{"compound": "AgSnP", "space_group": "R3m, no. 160", "method": "SOGGA", "elastic constant C13 [GPa]": 29.54, "elastic constant C33 [GPa]": 219.3, "elastic constant C44 [GPa]": 3.49, "Poisson's ratio (Hill average)": 0.356}
{"compound": "RbMgCsF4", "space_group": "I4mm, no. 107", "method": "PBEsol", "elastic constant C13 [GPa]": 20.23, "elastic constant C33 [GPa]": 48.27, "elastic constant C44 [GPa]": 10.61, "Poisson's ratio (Hill average)": 0.289, "longitudinal speed of sound in a polycrystal [km/s]": 3.717, "transverse speed of sound in a polycrystal [km/s]": 2.024}